* baddeleyite-type HfO<sub>2</sub>, nitrogen atom occupying an oxygen lattice site adjacent to a tantalum atom occupying a hafnium lattice site, charge +1, spin 1/2, on the O site with 3 Hf at a mean 2.08 Å, about C1 symmetry: r2SCAN on HSE06 geometries (remark: this charge is never the stable one) net spin on all the Hf atoms -0.01 electrons, net spin on all the N atoms 0.81 electrons, net spin on all the O atoms 0.21 electrons, net spin on all the Ta atoms -0.02 electrons